formula	symmetry	case	functional	remark	result	lab value
MgNb2Ir3(110) slab	P4/mmm	t_film = 4.1 Å	GGA-PBEsol	-	work function 4.28 eV	-
CaWO4(010) slab	P2/c	t_film = 5.8 Å	HSE12+SOC	-	ionization potential 8.96 eV	-
GaAs(100) slab	P4_2/mnm	t_film = 17.3 Å	LDA	doubtful: it includes the strain energy of another functional's geometry	surface energy 0.53 J/m²	GaAs (F-43m): surface energy 0.76 J/m² (single crystal, (110) face, double cantilever beam)
K2Cu2Si3C	I4mm	-	v2-sregTM	-	hole mass (harmonic mean over directions) 0.737 m_e	-
PdNiCu2(10-10) slab	R-3m	t_film = 6.0 Å	HISS	-	density of states within about 0.2 eV of the Fermi level 0.237 states/eV per atom; spin polarisation near the Fermi level -12.66 %; largest spin moment on one atom 1.001 μB	-
HfVO4	Pmmm	-	r²SCAN	-	lattice constant a 3.115 Å; lattice constant b 6.554 Å; lattice constant c 6.620 Å; density 7.211 g/cm³; mean distance to the nearest neighbour 1.972 Å; shortest distance between two atoms 1.899 Å	-
ordered Sn2HgSe0.5STe1.5	Pm	-	GW (G0W0@r2SCAN)	-	onset of strong absorption (10 per μm) 1.386 eV; reflectance at 589 nm 50.69 %; refractive index at 589 nm 4.122; extinction coefficient at 589 nm 2.683; refractive index at 193 nm 1.330; extinction coefficient at 193 nm 1.795	-
Hf2TeSH2Br2	Pm	-	optPBE-vdW	-	energy of mixing from HfSHBr and HfTeHBr in the R3m structure 2.969 meV/atom	-
ordered PbS0.25Se0.75	P4/mmm	-	mBJ	-	computed widest gap near the Fermi level 0.969 eV; computed gap between filled and empty levels 0.969 eV	-
Ti2Ir2In	P4/mbm	neutral Ti vacancy defect, 30-atom supercell	r2SCAN+SOC	-	density of states within about 0.4 eV of the Fermi level 0.633 states/eV per atom	-
HfWRuC	P-6m2	neutral C self-interstitial, 32-atom supercell	r²SCAN	-	largest shift of a host atom 0.164 Å	-
V3W5	P4/mmm	neutral vanadium-on-W antisite (next to 5 V and 9 W), V-rich limit, 32-atom supercell	optB88-vdW	doubtful: it includes the strain energy of another functional's geometry	defect formation energy -0.16 eV	-